Calculated properties

Task: estimate the r2SCAN result for Li3TaO4 (space group C2/m) (-1% biaxial strain in the (001) plane).
Answer: d_max from O to its first coordination shell 2.326 angstrom and strain perpendicular to the (001) plane 0.477 %

Task: estimate the r2SCAN result for Zn2SiO4-III (space group Pnma).
Answer: d_max from O to its first coordination shell 1.633 angstrom

Q: What does r2SCAN give for AlScO₃ (space group P2₁/m) (-3% biaxial strain in the (100) plane)?
A: The d_max from O to its first coordination shell is 2.155 angstrom and the strain perpendicular to the (100) plane is 3.057 %.

Q: What does r2SCAN+D3(BJ) give for CuSeO₃ (space group P1̄) (at 2 GPa) (remark: not the ground state)?
A: The d_max from O to its first coordination shell is 1.977 angstrom and the relative volume variation is -6.587 %.

Task: estimate the r2SCAN result for Ta₂O₅ (space group Pmmn) (+1% uniaxial strain along [001]).
Answer: d_max from O to its first coordination shell 2.195 angstrom and average transverse strain -0.194 %

Q: What does r2SCAN give for BiSb₃O₈ (space group C2) (+2% biaxial strain in the (001) plane)?
A: The d_max from O to its first coordination shell is 2.214 angstrom and the strain perpendicular to the (001) plane is -1.569 %.

Q: What does r2SCAN give for β-TiAl₂O₅ (-2.4% uniaxial strain along [010])?
A: The d_max from O to its first coordination shell is 2.140 angstrom and the average transverse strain is 0.555 %.

Q: What does r2SCAN give for TaLaBa₂O₆ (space group C2/m) (-1% biaxial strain in the (001) plane)?
A: The d_max from O to its first coordination shell is 2.002 angstrom and the strain perpendicular to the (001) plane is 1.020 %.

Task: estimate the r2SCAN result for CaSbO2Cl (space group P21/m) (-2% biaxial strain in the (001) plane).
Answer: d_max from O to its first coordination shell 2.161 angstrom and strain perpendicular to the (001) plane 1.508 %

Q: What does r2SCAN give for WKCsO₂F₄ (space group Cm) (-1.5% biaxial strain in the (001) plane)?
A: The d_max from O to its first coordination shell is 1.805 angstrom and the strain perpendicular to the (001) plane is 0.973 %.

Task: estimate the PBEsol result for CrCuO₂ (space group Cmcm) (at 4.5 GPa).
Answer: d_max from O to its first coordination shell 1.956 angstrom and relative volume variation -3.071 %

Q: What does r2SCAN give for Sr2PbO4-type SnCd₂O₄?
A: The d_max from O to its first coordination shell is 2.446 angstrom.